DFT results

1. Y6SiP2S3 (space group C2/m): r2SCAN 400–700 nm absorption cross section per volume of a sphere in water in the small-particle limit 15 μm²/μm³, 700–1350 nm absorption cross section per volume of a sphere in water in the small-particle limit 17 μm²/μm³
2. aluminum monoxycarbide (Al₂CO) (space group R-3m, no. 166): r2SCAN hole effective mass in the ab plane 0.72 m0
3. kuksite (Pb₃Zn₃(TeO₆)(PO₄)₂): r2SCAN bulk modulus 86 GPa
4. Sc₂IrIn (space group P4/mmm, no. 123): r2SCAN absolute value of the nuclear quadrupole coupling constant of indium 147 MHz, frequency of the uppermost In NQR line 24.4 MHz
5. C₁₈H₁₇ClN₂O₂ (space group P-1, no. 2): r²SCAN+rVV10 calculated E_g^dir 1.91 eV
6. PdIrTe₃ (space group Cmc2₁, no. 36): r2SCAN Im ε_inter at ħω = 3 eV 14, Im ε_inter at ħω = 5 eV 8.3
7. Ni₅Ga₆ (space group Immm, no. 71): r2SCAN energy width ΔE of the hyperbolic window 0.00 eV, mean imaginary part of the interband dielectric function from 800 to 2500 nm 38
8. Sr6IrPd (space group C2/m): r²SCAN+rVV10 principal EFG component V_zz at the Pd site -1.69 ×10²¹ V/m², η_Q(Pd) 0.46, absolute value of the nuclear quadrupole coupling constant of palladium 27.0 MHz, frequency of the uppermost Pd NQR line 7.81 MHz
9. KBa₂USe₅ (space group Immm, no. 71): r²SCAN+rVV10 principal EFG component V_zz at the K site 0.89 ×10²¹ V/m², η_Q(K) 0.62, absolute value of the nuclear quadrupole coupling constant of potassium 1.29 MHz, frequency of the uppermost K NQR line 0.686 MHz, principal EFG component V_zz at the Ba site -6.08 ×10²¹ V/m², η_Q(Ba) 0.30
10. Rb₂Au₂Se₃ (space group C2/c, no. 15): r²SCAN+rVV10 average volume of rubidium atoms by Bader partitioning 28.6 Å^3, average volume of gold atoms by Bader partitioning 29.3 Å^3, average volume of selenium atoms by Bader partitioning 32.9 Å^3
11. BiSnSe (space group R3m, no. 160): HSE06 calculated band-gap energy 0.00 eV
12. Ba5MgAu2 (space group I4/mcm): r2SCAN average volume per atom 42.5 Å^3/atom
13. FrCoTiOF5 (space group Imma): r²SCAN+U shifted to the HSE06 gap long-wavelength limit of the optical refractive index n_∞ 1.71, high-frequency dielectric constant 2.93, real refractive index (589 nm) 1.75, optical anisotropy Δn in the long-wavelength limit 0.245, optical birefringence at 589 nm 0.295, V_d 24
14. Hf₂TiS₆ (space group C2/m, no. 12): r²SCAN+rVV10 average volume per atom 21.4 Å^3/atom
15. Tl₆IBr₅ (space group C2/m, no. 12): r²SCAN+rVV10 barycentre of the filled part of the Br 4p band referenced to the valence band edge E_v -2.10 eV
16. CaIn₂GaSn (space group Cmcm, no. 63): r2SCAN average volume of calcium atoms by Bader partitioning 14.5 Å^3, average volume of indium atoms by Bader partitioning 27.0 Å^3, average volume of gallium atoms by Bader partitioning 24.3 Å^3, average volume of tin atoms by Bader partitioning 31.1 Å^3